Calculated properties

## Pca2_1 HfO2 (101) slab in vacuum (8 cation layers), polar axis c, in-plane lattice relaxed, with areas as cut, with 1 × (OH⁻ added on the positive face and H⁺ added on the negative face) per 36 Å² cell
r2SCAN+rVV10 results
remark: not checked against measurements
mean Bader charge of the cations in cation layer 1 from the face the polarization points toward: 2.60 e
mean Bader charge of the cations in cation layer 2 from the face the polarization points toward: 2.65 e
mean Bader charge of the cations in cation layer 3 from the face the polarization points toward: 2.66 e
mean Bader charge of the cations in cation layer 4 from the face the polarization points toward: 2.66 e
mean Bader charge of the cations in cation layer 5 from the face the polarization points toward: 2.66 e
mean Bader charge of the cations in cation layer 6 from the face the polarization points toward: 2.66 e

## a free-standing (101) film of 5 cation layers cut from tetragonal (P42/nmc) Hf0.5Zr0.5O2, indexed on a 3.6 × 3.6 × 5.2 Å cell, Hf and Zr in alternate planes, at -3% biaxial strain, bare
r2SCAN+rVV10 results
remark: not checked against measurements
mean Bader charge of the cations in cation layer 1 from the face the polarization points toward: 2.67 e
mean Bader charge of the cations in cation layer 2 from the face the polarization points toward: 2.68 e
mean Bader charge of the cations in cation layer 3 from the face the polarization points toward: 2.68 e
mean Bader charge of the cations in cation layer 4 from the face the polarization points toward: 2.68 e
mean Bader charge of the cations in cation layer 5 from the face the polarization points toward: 2.68 e

## a free-standing (001) film of 8 cation layers cut from monoclinic (P21/c) ZrO2, with 2 H2O taken up on each face per 27 Å² cell
r2SCAN+rVV10 results
remark: not checked against measurements
average cation Bader charge in cation layer 1 from the surface (averaged over both surfaces): 2.67 e
average cation Bader charge in cation layer 2 from the surface (averaged over both surfaces): 2.67 e
average cation Bader charge in cation layer 3 from the surface (averaged over both surfaces): 2.67 e
average cation Bader charge in cation layer 4 from the surface (averaged over both surfaces): 2.67 e

## free-standing TiO2(101) thin film (rutile, P42/mnm, 6 cation layers), 2×1 supercell, 2 × (NH substituted for O) per 50 Å² cell on each surface
r2SCAN+rVV10 results
remark: not checked against measurements
average cation Bader charge in cation layer 1 from the surface (averaged over both surfaces): 2.24 e
average cation Bader charge in cation layer 2 from the surface (averaged over both surfaces): 2.33 e
average cation Bader charge in cation layer 3 from the surface (averaged over both surfaces): 2.36 e